DFT results

trigonal NaCe2Y5Th2N10 (P3m1), compare: mixture by DFT-LDA -> band gap calculated within the local density approximation 0.00 eV